Q: What does r2SCAN+rVV10 give for the ligand transfer F* + Al(C2H5)3 → C2H5* + AlF(C2H5)2, which hands C2H5 to a top Zn atom (originally bonded to 4 F and 1 O) on fluorine-passivated wurtzite ZnO(10-10) with 11.9 fluorine atoms per nm² (surface unit cell of 1.34 nm²) (remark: the surface is metastable, as it has a lower form)?
A: The r(C-Zn) at the TS, bond formed is 1.96 Å, the r(Al-F) at the TS, bond formed is 1.74 Å, the r(Al-C) at the TS, bond broken is 2.76 Å, the F-Zn interatomic distance at the saddle point, shorter of two bonds the reaction breaks is 1.96 Å, the r‡(F-Zn), longer of two cleaved bonds is 2.84 Å and the lower-bound estimate of the imaginary harmonic frequency at the transition state is 50 cm-1.